Simulation summary

r²SCAN run on Y₅ZnTe₄ (yttrium zinc telluride) [I4/m] finished: formation energy = -1.34 eV per atom
r²SCAN run on ordered Hf₂.₅Zr₀.₅C₂ [C2/m] finished: formation energy = -0.85 eV per atom
r2SCAN0 run on sodium hexafluorostannate [P4₂/mnm] finished: formation energy = -3.00 eV per atom
r2SCAN+rVV10 run on TcAlSi (technetium aluminum silicide) [I4mm] finished: formation energy = -0.67 eV per atom
r²SCAN run on intermetallic Ba₇Al₁₃ [P3̄m1] finished: formation energy = -0.27 eV per atom
r²SCAN run on Rb₂HfO₃ (rubidium hafnium oxide) [Cmcm] finished: formation energy = -2.70 eV per atom
r2SCAN+rVV10 run on YAs₃S₆ [R3̄] finished: formation energy = -0.60 eV per atom
r²SCAN run on Al₂GeS [Pna2₁] finished: formation energy = -0.50 eV per atom
HSE06 run on Sc₂GeP [Cmcm] finished: formation energy = -1.27 eV per atom
r²SCAN run on Cu₄CdZnSn₂S₈ [P4̄2m] finished: formation energy = -0.55 eV per atom
r²SCAN run on CaMgGeO₄ olivine finished: formation energy = -2.69 eV per atom
LDA run on Pt₂Te₃ (platinum telluride) [R3̄m] finished: formation energy = -0.40 eV per atom
r²SCAN run on ZrTiN (zirconium titanium nitride) [Cmmm] finished: formation energy = -1.39 eV per atom
r²SCAN run on AgCuHgSiS₄ [I4̄] finished: formation energy = -0.45 eV per atom
r2SCAN+rVV10 run on Sr₆Y₂Al₄O₁₅ (strontium yttrium aluminum oxide) [C2] finished: formation energy = -3.40 eV per atom
r²SCAN run on TbCoB (terbium cobalt boride) [P4/nmm] finished: formation energy = -0.47 eV per atom
r²SCAN run on Ca2Rh3Ge [R-3m] finished: formation energy = -0.68 eV per atom
r²SCAN run on intermetallic HfCu₆Al₆ [Immm] finished: formation energy = -0.34 eV per atom
PBEsol run on intermetallic Rh₂Pd₃ [R3̄m] finished: formation energy = 0.02 eV per atom
r²SCAN run on RhSnS [P21/c] finished: formation energy = -0.61 eV per atom
r²SCAN run on Mn₃CrSe₆ (manganese chromium selenide) [R3̄] finished: formation energy = -0.77 eV per atom
r²SCAN run on intermetallic YAg₄Zn₂ [I4/mmm] finished: formation energy = -0.18 eV per atom
r²SCAN run on trinickel diarsenide [P4̄m2] finished: formation energy = -0.16 eV per atom
r²SCAN run on Ba₂RhC₂ (barium rhodium carbide) [P3̄m1] finished: formation energy = -0.28 eV per atom